First-principles data

According to N12, Zn2HfTiN4 in P2/m (remark: doubtful) has an average high-frequency dielectric constant of 11.72 and a mean long-wavelength refractive index of 3.423.

According to PBEsol+U, LiAgMoO4 in I-4 has an average high-frequency dielectric constant of 3.507, a mean long-wavelength refractive index of 1.873 and a double refraction (ne − no) of 0.122.

At the DFT-PBEsol level, LaNbSe4 in I4_1/a (remark: doubtful) shows an average high-frequency dielectric constant of 11.55 and a mean long-wavelength refractive index of 3.399.

At the DFT-r2SCAN level, Cd2AlBiO6 in R3 (remark: doubtful) shows an average high-frequency dielectric constant of 5.182 and a mean long-wavelength refractive index of 2.276.

According to DFT-r2SCAN, Be3HgTe4 in P-43m (+3% biaxial strain in the (110) plane) (remark: doubtful) has an average high-frequency dielectric constant of 8.183 and a mean long-wavelength refractive index of 2.861.

According to r2SCAN+D3(BJ)-ATM, K2ThSnSe3S in Pm has an average high-frequency dielectric constant of 5.928 and a mean long-wavelength refractive index of 2.435.

According to EV93, InGa2Al3P6 in P-4m2 has an average high-frequency dielectric constant of 8.299 and a mean long-wavelength refractive index of 2.881.

At the DFT-PBEsol level, ZnCN2 in R-3m shows an average high-frequency dielectric constant of 4.975, a mean κ_lat (T = 300 K) of 5.018 W m⁻¹ K⁻¹, a lattice thermal conductivity perpendicular to the c axis at 300 K of 4.189 W m⁻¹ K⁻¹, a c-axis lattice thermal conductivity at 300 K of 6.674 W m⁻¹ K⁻¹, a κl,avg (300 K, no isotope scattering) of 5.051 W m⁻¹ K⁻¹ and a mean long-wavelength refractive index of 2.230.

At the DFT-PBEsol level, Cd2Zn5Te7 in R3m (remark: doubtful) shows an average high-frequency dielectric constant of 8.960, a mean κ_lat (T = 300 K) of 4.977 W m⁻¹ K⁻¹, a lattice thermal conductivity perpendicular to the c axis at 300 K of 5.564 W m⁻¹ K⁻¹, a c-axis lattice thermal conductivity at 300 K of 3.804 W m⁻¹ K⁻¹, a κl,avg (300 K, no isotope scattering) of 5.102 W m⁻¹ K⁻¹ and a mean long-wavelength refractive index of 2.993.

According to SOGGA, KNaYScTe4 in P2/m (remark: doubtful) has an average high-frequency dielectric constant of 8.062 and a mean long-wavelength refractive index of 2.839.

According to r2SCAN+D4, Zn6SSe2Te3 in Pm has an average high-frequency dielectric constant of 7.083 and a mean long-wavelength refractive index of 2.661.

At the DFT-r2SCAN level, Ba2ZrTiO6 in Fm-3m shows an average high-frequency dielectric constant of 5.129, a mean long-wavelength refractive index of 2.265 and a double refraction (ne − no) of 0.000.